| Crystal | Symmetry | Method | Remark | Energy of formation [eV/atom] |
|---|---|---|---|---|
| YNi2SiP | I4mm, tetragonal | LDA | doubtful: it includes the strain energy of another functional's geometry | -1.08 |
| AuBiOTe | Cmme, orthorhombic | HSE06 | - | -0.48 |